DFT results

monoclinic BiInS2 (No. 15) | r²SCAN+rVV10 | R at λ = 450 nm 30 % | R at λ = 550 nm 30 % | R at λ = 633 nm 36 % | R at λ = 650 nm 38 %
hexagonal Zr5Al3P (No. 193) | DFT-r2SCAN | R at λ = 450 nm 47 % | R at λ = 550 nm 51 % | R at λ = 633 nm 52 % | R at λ = 650 nm 54 %
orthorhombic CaLaNi4In2 (No. 25) | DFT-r2SCAN | R at λ = 450 nm 53 % | R at λ = 550 nm 53 % | R at λ = 633 nm 57 % | R at λ = 650 nm 58 %
orthorhombic Zr2Co3Si4 (No. 64) | DFT-r2SCAN | R at λ = 450 nm 43 % | R at λ = 550 nm 45 % | R at λ = 633 nm 45 % | R at λ = 650 nm 46 %